Calculated properties

With r²SCAN+rVV10, we obtain for the band of the O-H stretch of OH bonded to Si (one mode per cell) at the reacting site after the step O-HfI3* + H2O → O-HfI2(OH)* + HI (earlier: HfI4 binds at O-H and loses I as HI) on α-cristobalite SiO2(101) with 4.9 single silanols per nm² (1.6 nm² cell) (remark: such values missed their lab check in r2SCAN+rVV10; the product may have lower forms) a harmonic frequency ω of 3814 cm⁻¹, an anharmonic wavenumber estimated from a Morse potential of 3627 cm⁻¹ and a harmonic frequency with H replaced by D of 2778 cm⁻¹.
Calculations on the band of the Si-H stretch of SiH2 bonded to C and Si (2 modes per cell) at the reacting site after the step SiH3CH3(g) → SiH2CH3* + H* (at the two atoms of one dimer (bare Si and bare Si)) on Si0.5Ge0.5(001)-2×1 (clean) (lateral cell size 2.5 nm²) with DFT (PBEsol) (remark: the product may have lower forms) yield a harmonic vibrational frequency (intensity-weighted average) of 2122 cm⁻¹.
With DFT (PBEsol), we obtain for the band of the Ga-O stretch of OH bonded to Ga (the lower in wavenumber of 2 such; one mode per cell) at the reacting site before the step O-H* + O-ZnEt* → (O)2Zn* + C2H6 (earlier: ZnEt2 binds at O-H and loses Et as C2H6) on amorphous InGaZnO4 with 6.9 OH per nm² (1.2 nm² cell) (remark: such values missed their lab check in r2SCAN+rVV10; one small patch, and a learned potential made the glass) a harmonic frequency ω of 605 cm⁻¹.
With DFT (PBEsol), we obtain for the band of the C-O stretch of O bonded to C and two Mo (the 2nd highest in wavenumber of 3 such; one mode per cell) at the reacting site after the step Ru(dmbd)(CO)3 → Ru(dmbd)(CO)2* + CO* (dmbd = 2,3-dimethylbutadiene) on bare molybdenum (110) substrate (lateral cell size 1.1 nm²) (remark: such values missed their lab check in r2SCAN+rVV10; the product may have lower forms) a harmonic frequency ω of 1127 cm⁻¹.
Calculations on the band of the O-H stretch of weakly hydrogen-bonded OH bonded to Hf and two La (one mode per cell) at the reacting site after the step O-H* + O-HfCl3* → (O)2HfCl2* + HCl (earlier: HfCl4 binds at O-H and loses Cl as HCl) on hydroxylated hexagonal La2O3(0001), with 10.0 OH per nm² (1.2 nm² cell) with rev-vdW-DF2 (remark: such values missed their lab check in r2SCAN+rVV10; one of several forms of this termination; the product may have lower forms) yield a harmonic frequency ω of 3546 cm⁻¹.
Calculations on the band of the antisymmetric deformation of SiH3 bonded to Si (2 modes per cell) at the reacting site after the step SiH3CH3(g) → SiH3* + CH3* (at two bonded surface atoms (bare Si and bare Si)) on otherwise H-covered Si(110) (1.3 nm² cell) with DFT (PBEsol) (remark: the product may have lower forms) yield a harmonic vibrational frequency (intensity-weighted average) of 883 cm⁻¹.
With r²SCAN+rVV10, we obtain for the band of the antisymmetric N-H stretch of NH2 bonded to Si (one mode per cell) at the reacting site after the step Ru(dmbd)(CO)3 → Ru(dmbd)(CO)2* + CO (dmbd = 2,3-dimethylbutadiene) on β-Si3N4(0001) (NH2: 6.0 nm⁻², NH: 6.0 nm⁻²) (lateral cell size 1.5 nm²) (remark: such values missed their lab check in r2SCAN+rVV10; the product may have lower forms) a harmonic frequency ω of 3562 cm⁻¹, an anharmonic wavenumber estimated from a Morse potential of 3404 cm⁻¹ and a harmonic frequency with H replaced by D of 2623 cm⁻¹.
Calculations on the band of the antisymmetric N-H stretch of hydrogen-bonded NH2 bonded to Ga (one mode per cell) at the reacting site after the step N-H* + SiMe3(NMe2) → N-SiMe3* + HNMe2 on GaN(10-10) surface with each top-layer Ga capped by one NH2 and each top-layer N by one H (lateral cell size 1.0 nm²) with DFT (PBEsol) (remark: another conformer than in r2SCAN+rVV10; the product may have lower forms) yield a harmonic frequency ω of 3436 cm⁻¹.
With DFT (PBEsol), we obtain for the band of the bend of OH bonded to two Hf (the 2nd highest in wavenumber of 4 such; 2 modes per cell) at the reacting site after the step (O)2HfCl2* + H2O → (O)2HfCl(OH)* + HCl (earlier: HfCl4 binds at O-H and loses Cl as HCl, then the grafted group loses Cl as HCl to another O-H) on hydroxylated m-HfO2(-111) surface (OH coverage: 2.3 nm⁻² terminal, 2.3 nm⁻² bridging) (lateral cell size 1.3 nm²) (remark: such values missed their lab check in r2SCAN+rVV10; the product may have lower forms) a harmonic vibrational frequency (intensity-weighted average) of 1023 cm⁻¹.
Calculations on the band of the antisymmetric deformation of CH3 bonded to N (mixed with the umbrella of CH3 bonded to N; 12 modes per cell) at the reacting site after the step Ge-H* + Hf(NMe2)4 → Ge-Hf(NMe2)3* + HNMe2 on Ge(111), with one H on each top Ge atom (1.2 nm² cell) with r²SCAN+rVV10 (remark: the product may have lower forms) yield a harmonic vibrational frequency (intensity-weighted average) of 1479 cm⁻¹ and a harmonic frequency with H replaced by D of 1061 cm⁻¹.
With HSE06 at r²SCAN's lattice, we obtain for substitutional boron on the silicon site adjacent to substitutional boron on the carbon site (B_Si–B_C) in 3C-SiC (3C polytype, charge -1, C3v symmetry, local vibrational mode: the highest of 2, mostly of atoms other than the defect's B and B, in a phonon gap) (remark: its lab check passed, but had no case like this) a harmonic frequency ω of 734 cm⁻¹.
With RPBE at r²SCAN's lattice, we obtain for interstitial hydrogen (H_i) in theta-Al2O3 in C2/m (charge +1, Cs symmetry, local vibrational mode: the highest of 2, mainly a stretch of O-H) a harmonic frequency ω of 3483 cm⁻¹.
Calculations on the band of the umbrella of CH3 bonded to Si (3 modes per cell) at the reacting site after the step O-H* + SiMe3(NMe2) → O-SiMe3* + HNMe2 on TiN(111), with a full layer of O in the places of the next N, and H on one O in three (0.9 nm² cell) with DFT (PBEsol) (remark: such values missed their lab check in r2SCAN+rVV10; an idealized termination; the product may have lower forms) yield a harmonic vibrational frequency (intensity-weighted average) of 1206 cm⁻¹.
With DFT (PBEsol), we obtain for the band of the Zr-O stretch of O bonded to Hf and Zr (mixed with the antisymmetric Zr-O stretch of O bonded to Hf and three Zr; the lower in wavenumber of 2 such; one mode per cell) at the reacting site after the step O-H* + O-HfCl3* → (O)2HfCl2* + HCl (earlier: HfCl4 binds at O-H and loses Cl as HCl) on hydroxylated monoclinic ZrO2(-111) (bridging OH density 4.5 nm⁻²) (lateral cell size 1.3 nm²) (remark: such values missed their lab check in r2SCAN+rVV10; the product may have lower forms; less sure, as it couples to atoms that were held) a harmonic frequency ω of 644 cm⁻¹.
Calculations on the band of the Hf-O stretch of O bonded to Hf and two In (one mode per cell) at the reacting site after the step HfCl4 → HfCl3* + Cl* on bare (111) surface of bixbyite In2O3 (lateral cell size 1.8 nm²) with DFT (PBEsol) (remark: such values missed their lab check in r2SCAN+rVV10; the product may have lower forms) yield a harmonic frequency ω of 576 cm⁻¹.
Calculations on an oxygen-site vacancy adjacent to substitutional silicon on the yttrium site (V_O–Si_Y) in cubic Y2O3 (charge +2, C1 symmetry, local vibrational mode: the 3rd highest of 4, mainly a stretch of O-Si) with RPBE at r²SCAN's lattice (remark: its lab check passed, but had no case like this) yield a harmonic frequency ω of 745 cm⁻¹.